Computed values

With DFT (PBEsol), we obtain for cubic CoNiBe2 in Fm-3m, #225 a near-Fermi-level density of states (DOS, window half-width ≈ 0.2 eV) of 0.368 states/eV per atom and an average Fermi velocity of 4.952 10⁵ m/s.
Calculations on tetragonal NiPt2Co2Fe5 in P4/mmm, #123 with DFT (LDA) yield a total magnetic moment per atom of 1.81 Bohr magnetons per atom.
Calculations on rutile titanium dioxide (+1.5% biaxial strain parallel to (001), zero out-of-plane strain) with GW (G₀W₀@PBE) yield a calculated E_gap of 3.16 eV. Measurements on unstrained TiO2 (rutile, P42/mnm) find a band gap of 3.0 eV (direct).
Calculations on orthorhombic Ga2Ni2Ba4O9 in Fmmm, #69 with PBE+U yield a largest single-site spin moment (m_max) of 1.650 μ_B.
Calculations on Ti3SiO8 in Cmmm (+2.4% shear strain between [010] and [100]) with SevenNet-l3i5+D3(BJ) (machine-learned potential) yield a strain energy per atom of 0.874 meV/atom and a shear stress of 1.195 GPa.
With DFT (PBEsol), we obtain for an ultrathin sheet of BiSbSeTe2 a calculated Eg^dir of 1.008 eV.
Calculations on hexagonal Co2LuB in P6_222, #180 with DFT (PBE) yield a ΔHf of -0.38 eV atom⁻¹.
Calculations on orthorhombic MoPAs in Cmc2_1, #36 with PET-OMAD-S (machine-learned potential) yield a softest optical mode frequency at q = 0 (negative if unstable) of 137.2 cm^-1.
Calculations on an ultrathin sheet of BiSb3Se6 (+0.75% equibiaxial in-plane strain) with DFT (PBEsol) yield a mean NN distance of 2.809 angstrom, a thickness d from the bottommost to the topmost atom of 6.846 angstrom, a min. Sb–1NN distance of 2.723 angstrom and a distance from antimony to the furthest atom in its first coordination sphere of 3.053 angstrom.
With DFT (r2SCAN), we obtain for an ultrathin sheet of MoSeTe (remark: doubtful) an electron affinity (EA) of 3.57 eV.
With rVV10, we obtain for rhombohedral GeSn2C2 in R3m, #160 a ΔHf of 0.68 eV atom⁻¹.
Calculations on monoclinic ordered Hf0.25Zr0.5Ti0.25O2 in Pm, #6 with DFT (PBEsol) yield a min. Zr–1NN distance of 1.937 angstrom and a distance from zirconium to the furthest atom in its first coordination sphere of 2.129 angstrom.